Computed values

When SnGe in P3m1 is calculated with rev-vdW-DF2, the calculated HOMO-LUMO gap is 0.000 eV. When Sn on the Ga site in In$_2$GaAlAs$_4$ in Pmm2 (on 1 of 4 sublattice sites) is calculated with LDA, the calculated HOMO-LUMO gap is 0.000 eV.